Simulation summary

Task: estimate the MACE-MPA-0 (machine-learned potential) result for Ca3Pd2 (space group P4/mbm).
Answer: V/N 25.8 Å³/atom

Q: What does DFT (r2SCAN) give for WNi2Si3 (space group Pmc2_1)?
A: The V/N is 12.8 Å³/atom.

Q: What does PET-MAD-S 1.6 (machine-learned potential) give for ZrTa2Ge6 (space group C222)?
A: The V/N is 16.7 Å³/atom.

Task: estimate the DFT-PBEsol result for Ag8In3 (space group C2/m).
Answer: V/N 17.9 Å³/atom

Task: estimate the DFT-PBEsol result for Cu2ZnPbTe4 (space group Fmm2).
Answer: V/N 28.8 Å³/atom

Task: estimate the DFT-PBEsol result for TaNb3B4 (space group Pm-3m).
Answer: V/N 11.9 Å³/atom

Q: What does MACE-MPA-0 (machine-learned potential) give for Hf3Ta4TiSi4 (space group Amm2)?
A: The V/N is 17.0 Å³/atom.

Q: What does EAM (force field) give for MoPt3Cu2 (space group P4/mmm)?
A: The V/N is 13.8 Å³/atom.

Q: What does DFT (r2SCAN) give for Sc2InAl2N5 (space group Imm2)?
A: The V/N is 10.4 Å³/atom.

Task: estimate the HSE06+D3 result for GeRhTe3 (space group R-3).
Answer: V/N 26.9 Å³/atom

Task: estimate the r2SCAN-L result for InAl2NP2 (space group Imm2).
Answer: V/N 18.2 Å³/atom

Q: What does Stillinger-Weber (force field) give for Cd4SeTeS2 (space group Amm2)?
A: The V/N is 27.7 Å³/atom.